Calculated properties

OsRhAs₂ [P2₁/m] was studied in isotropic Eliashberg theory in r2SCAN, where its isotropic Eliashberg T_c equals 2.4 K.
Within isotropic Eliashberg theory in PBEsol, Sc2ReTc3 [P63/mmc] is found to have an isotropic Eliashberg T_c of 13.0 K.
Within isotropic Eliashberg theory in r2SCAN, YScB₄C₄ [P4/m] is found to have an isotropic Eliashberg T_c of 2.5 K.
YNb4TcRu4 [R-3m] was studied in isotropic Eliashberg theory in r2SCAN, where its isotropic Eliashberg T_c equals 12.4 K.
CuNb₂Se₄ [P3m1] was studied in isotropic Eliashberg theory in r2SCAN, where its isotropic Eliashberg T_c equals 7.6 K.
Within isotropic Eliashberg theory in PBEsol, RaAc3 [Pm-3m] is found to have an isotropic Eliashberg T_c of 5.0 K.
LiTi₂Zn₂Al [P4/mmm] was studied in isotropic Eliashberg theory in PBEsol, where its isotropic Eliashberg T_c equals 0.0 K.
Within isotropic Eliashberg theory in PBEsol, CdPo [Fm3̄m] is found to have an isotropic Eliashberg T_c of 3.9 K.